First-principles data

PBEsol gives the (11$\bar{2}$0) surface plane of trigonal AuSnBi in No. 156 (4.2 Å thick) a calculated band gap of 0.00 eV.

PET-MAD-S 1.6 (machine-learned potential) predicts that P replacing C in monoclinic Ti$_3$TaC in No. 12 (1 in every 6 substituted) has a substitution energy of 0.69 eV.

rVV10 predicts that a sheet of TaMoS2Se2 in Pmc21 (2 layers) (remark: doubtful) has a work function of 5.83 eV.

PBEsol gives the (10$\bar{1}$1) surface plane of trigonal SrCu$_2$Se$_2$ in No. 164 (9.5 Å thick) a calculated smallest direct gap of 0.795 eV.

r²SCAN predicts that a neutral Zr monovacancy in tetragonal Zr$_2$CoPt$_3$Si$_4$ in No. 115 (40-atom supercell) has a density of states within about 0.4 eV of the Fermi level of 0.308 states/eV per atom and a largest spin moment on one atom of 0.384 μB.

HSE06 predicts that hexagonal LiF$_2$H in No. 194 has a calculated widest gap near the Fermi level of 10.60 eV and a calculated gap between filled and empty levels of 10.60 eV.

r²SCAN predicts that a neutral Ga vacancy (site 3 of 3) in Ga5AlP2Sb4 in P1 (24-atom cell) has a calculated widest gap near the Fermi level of 0.539 eV and a calculated gap between filled and empty levels of 0.000 eV.

r²SCAN predicts that a neutral Mn vacancy (site 1 of 2) in Cs2Mn3Se4 in Ibam (36-atom cell, from the pure elements) (remark: not the ground state) has a formation energy of 2.55 eV.

r2SCAN+SOC gives the (11$\bar{2}$0) surface plane of rhombohedral KTlI$_2$ in No. 166 (12.3 Å thick) (remark: doubtful: it includes the strain energy of another functional's geometry) a surface energy of 0.18 J/m².

rev-vdW-DF2 gives monoclinic Mo$_3$VSe$_5$Te$_3$ in No. 6 a formation energy of -0.51 eV per atom.

PBEsol predicts that Hf substituting for Zr (next to 12 Zr) in MgZr3 in P4/mmm (1 in 27) has a density of states within about 0.4 eV of the Fermi level of 1.000 states/eV per atom.

HSE06 gives the neutral K self-interstitial in trigonal KNaTeBr$_6$ in No. 149 (27-atom supercell, referenced to the pure elements) (remark: doubtful: it includes the strain energy of another functional's geometry) a formation energy of -1.56 eV.

r2SCAN+SOC predicts that tetragonal Hf$_2$CoNi in No. 123 has a density of states within about 0.4 eV of the Fermi level of 0.928 states/eV per atom.

mBEEF predicts that a neutral Ni vacancy (site 2 of 4) in Ir3Ni7 in C2/m (30-atom cell) has a density of states within about 0.4 eV of the Fermi level of 1.525 states/eV per atom.

OFR2 gives AuIn4Sb in R-3m a calculated band gap of 0.00 eV.

BLYP predicts that the (001) surface plane of orthorhombic La$_2$In in No. 62 (4.9 Å thick) has a density of states within about 0.2 eV of the Fermi level of 1.556 states/eV per atom.